monoclinic hafnium oxide (P21/c, #14), point defect Ru_Hf, charge -3, spin 1/2, about C1 symmetry, nucleus: O with 3 Hf at 2.02 to 2.12 Å, 2.99 Å from the atom with the most spin
functional: DD-PBE0 on HSE06 geometries
remark: this charge is never the stable one
isotropic part of the ¹⁷O hyperfine tensor: -11.5 MHz
A_dip(¹⁷O) (A∥ = A_iso + 2A_dip): -3.28 MHz
¹⁷O CQ: 1.08 MHz
atomic spin population (Voronoi partitioning): 0.026 electrons

α-quartz silica (P3221, #154), B_Si-Mg_Si pair, charge -2, spin 1/2, about C1 symmetry, nucleus: O with 1 B at 1.47 Å and 1 Mg at 2.00 Å, with the most spin
functional: PBEsol on HSE06 geometries
isotropic part of the ¹⁷O hyperfine tensor: -26.8 MHz
A_dip(¹⁷O) (A∥ = A_iso + 2A_dip): -113 MHz
¹⁷O CQ: -12.1 MHz
atomic spin population (Voronoi partitioning): 0.757 electrons

sapphire (alumina), V_O-V_O pair, charge +1, spin 1/2, about Ci symmetry, nucleus: O with 4 Al at 1.83 to 2.01 Å, 3.57 Å from the atom with the most spin, mean of 2 alike
functional: DD-PBE0 on HSE06 geometries
isotropic part of the ¹⁷O hyperfine tensor: -8.13 MHz
A_dip(¹⁷O) (A∥ = A_iso + 2A_dip): -1.66 MHz
¹⁷O CQ: 2.28 MHz
atomic spin population (Voronoi partitioning): 0.016 electrons

InGaZnO4 (P2/m), Zn on Ga's site next to interstitial H, Ga and Zn ordered in rows, charge +1, spin 1/2, about C1 symmetry, nucleus: O with 1 Zn at 1.97 Å and 3 In at 2.17 to 2.19 Å, 2.88 Å from the atom with the most spin
functional: HSE06
isotropic part of the ¹⁷O hyperfine tensor: -5.32 MHz
A_dip(¹⁷O) (A∥ = A_iso + 2A_dip): -8.90 MHz
¹⁷O CQ: -0.78 MHz
EFG asymmetry parameter η: 0.41
atomic spin population (Voronoi partitioning): 0.049 electrons
site-projected net spin of s character (PAW sphere): 0.001 electrons

monoclinic zirconia, point defect Ti_Zr, charge -2, spin 1, about C1 symmetry, nucleus: O with 2 Zr at 1.98 to 2.06 Å and 1 Ti at 2.15 Å, 2.15 Å from the atom with the most spin
functional: PBEsol on HSE06 geometries
isotropic part of the ¹⁷O hyperfine tensor: 3.40 MHz
A_dip(¹⁷O) (A∥ = A_iso + 2A_dip): 0.49 MHz
¹⁷O CQ: -0.92 MHz
atomic spin population (Voronoi partitioning): 0.037 electrons